Compound & Symmetry & System & Functional & Remark & Result \\
\hline
Ta2CuAl & #139 & - & DFT-LDA & without LO-TO splitting & top zone-centre optical mode 374 cm^-1 \\
CsRbH4N2 & Pm & -3% biaxial strain in the (001) plane & PET-MAD-S 1.6+D3(BJ) (machine-learned potential) & - & E_strained − E_unstrained 2.099 meV/atom; avg. in-plane stress (+ = tension) -0.720 GPa \\
BaAlAs2O8 & #164 & on the lattice of BaAlP2O8 & SCAN+rVV10 & - & DOS near E_F (about ±0.4 eV) 0.520 states/eV per atom \\
ZrTi2Ag & #123 & - & MS-B86bl & - & ΔE_f -0.01 eV per atom \\
BaNiRuGe2 & #22 & - & HSE06 hybrid DFT & - & DOS near E_F (about ±0.4 eV) 0.246 states/eV per atom \\
WAl & #227 & - & GGA-PBEsol & - & DOS near E_F (about ±0.2 eV) 0.253 states/eV per atom; average Fermi velocity 4.788 10⁵ m/s; Voigt–Reuss–Hill shear modulus 56.94 GPa; aggregate Young's modulus Y (VRH) 156.9 GPa; elastic constant C11 229.7 GPa; elastic constant C12 205.2 GPa \\
CsCaIrH6 & F-43m & - & DD-r²SCANH & - & calculated direct gap E_g,dir 5.450 eV \\
BaRaCaWO6 & F-43m & - & r²SCAN+D3(BJ) & - & ΔE_f -3.09 eV per atom \\
Cs2ZrBr5I & #107 & +1.6% biaxial strain in the (100) plane, other dimensions held & SevenNet-l3i5 (machine-learned potential) & - & E_strained − E_unstrained 1.251 meV/atom; avg. in-plane stress (+ = tension) 0.290 GPa \\
NaLiS & P42/mmc & - & HSE06 hybrid DFT & - & calculated band-gap energy 4.15 eV \\
MgSnS2 & P63mc & - & r²SCAN+rVV10 & - & directional harmonic mean hole mass ⟨1/m_h*⟩⁻¹ 0.766 mₑ \\
Y2AlN3 & P-3m1 & on the lattice of Sc2AlN3 & PET-MAD-S 1.6 (machine-learned potential) & - & bulk modulus B_0 358 GPa \\
AlScN2 & #12 & -3% biaxial strain in the (100) plane & r2SCAN meta-GGA & - & length of lattice vector a 15.85 angstrom; lattice parameter b 2.942 angstrom; unit cell dimension c 5.128 angstrom; ρ_calc 4.390 g/cc; nearest-neighbor distance averaged over all atoms 2.076 angstrom; minimum distance from Al to its nearest neighbors 2.015 angstrom \\
LaBiO2S & #107 & - & r2SCAN meta-GGA & - & average electron effective mass 0.36 mₑ \\
K2MgCdP2 & P-4m2 & on the lattice of K2MgCdAs2 & r²SCANh & - & calculated direct gap E_g,dir 1.704 eV \\
CdZnHg2STe3 & #38 & - & Stillinger-Weber (force field) & without LO-TO splitting & top zone-centre optical mode 343 cm^-1 \\